Computed values

PrMn₂Ge₂ (I4/mmm) was studied in r2SCAN, where its elastic shear modulus equals 55.8 GPa, its Young's modulus (Y) equals 136 GPa, its transverse contraction ratio equals 0.22, its theoretical density equals 6.83 g cm⁻³, its bulk modulus equals 81.5 GPa and its AU equals 0.04.
Within r2SCAN, ZrCo₂Pt (P4/mmm) is found to have a worst-axis ρ0λ of 17.1 ×10⁻¹⁶ Ω m² and a transport spin polarization of -33 %.
Sr₂Pd₃Ge₅ (Ibam) was studied in r2SCAN, where its Sr 4d contribution to N(EF) in states per eV per Sr atom equals 0.28, its Pd 4d contribution to N(EF) in states per eV per Pd atom equals 0.21, its Ge 4s contribution to N(EF) in states per eV per Ge atom equals 0.055 and its Ge 4p contribution to N(EF) in states per eV per Ge atom equals 0.35.
Fe₂Ga (P6̄2m) was studied in r2SCAN, where its fractional change in magnetic moment per fractional change in volume equals 0.50 and its bulk modulus equals 156 GPa.
Ca₄Pd₃Ga (Pmm2) was studied in r2SCAN, where its unscreened Drude plasma energy equals 3.26 eV, its lowest bare plasma energy over all polarisations equals 2.11 eV, its position of the lowest plasmon resonance equals 8.15 eV, its plasmonic quality factor −ε1/ε2 at 633 nm equals 0.47, its solar absorptance αs (opaque) equals 40 % and its T_lum (film thickness 10 nm) equals 37 %.
Within r2SCAN, Li3Ga(BO3)2 (P-1) is found to have an O 2p orbital occupancy per atom of 5.0 and a centroid of the occupied O 2p PDOS (E_VBM = 0) of -2.60 eV.
Within r2SCAN+rVV10, C₁₄H₁₅NO (P1̄) is found to have an energy above the convex hull of 199 meV per atom, a cohesive energy of 4.92 eV per atom and a theoretical density of 1.33 g cm⁻³.
Within r2SCAN+SOC, RbHgClF₂ (P4/mmm) is found to have a spin-splitting energy ΔE (VB) of 0.00 meV, a k-linear spin-splitting coefficient of the valence band of 0.00 eV Å, a conduction band spin-splitting energy of 0.00 meV and a conduction-band spin-splitting coefficient α of 0.00 eV Å.
BaPtP (P6̄m2) was studied in r2SCAN, where its DOS(EF) (with SOC) equals 0.52 per eV per atom.
BaY₂Se₄ (Cmcm) was studied in r2SCAN+rVV10, where its atomic volume equals 28.8 Å³/atom.
Within r2SCAN, TaRh₂ (C2/m) is found to have an optical absorption per unit volume of a small spherical particle in water between 400 and 700 nm of 7.8 μm²/μm³ and an optical absorption per unit volume of a small spherical particle in water between 700 and 1350 nm of 3.6 μm²/μm³.
K₄TlPu₃O₁₂ (I4/m) was studied in r2SCAN+U, where its shortest Pu–O distance equals 1.83 Å, its shortest Tl–O distance equals 2.53 Å and its shortest K–O distance equals 2.85 Å.
Within r2SCAN, MgCd₂PuO₆ (R3) is found to have a magnitude of the Pu spin magnetic moment with spin-orbit coupling of 0.01 μ_B and a total spin moment M_spin with spin–orbit coupling (SOC) of 0.01 μB per formula unit.
NaAg₂Cl₄ (Imma) was studied in r2SCAN+rVV10, where its interband part of Im ε(ω) at a photon energy of 0.5 eV equals 8.8, its interband part of Im ε(ω) at a photon energy of 0.75 eV equals 6.8, its interband part of Im ε(ω) at a photon energy of 1 eV equals 2.2, its interband part of Im ε(ω) at a photon energy of 1.25 eV equals 2.0, its interband part of Im ε(ω) at a photon energy of 1.5 eV equals 2.1 and its interband part of Im ε(ω) at a photon energy of 2 eV equals 1.0.
Within r2SCAN, Zr₂Rh₆C (Fm3̄m) is found to have a wavelength at the reflectance minimum of 550 nm and a R at the reflectance dip of 49 %.
C₅H₉NO (P2₁/c) was studied in r2SCAN+rVV10 shifted to the HSE06 gap, where its threshold energy for direct absorption of 1 per micrometer equals 6.17 eV, its calculated absorption onset relative to the band gap equals 0.14 eV, its threshold energy for direct absorption of 10 per micrometer equals 6.34 eV, its α_direct at λ = 589 nm equals 0.00 per μm and its theoretical maximum power conversion efficiency of a 0.5 μm thick solar cell from direct absorption equals 0.0 %.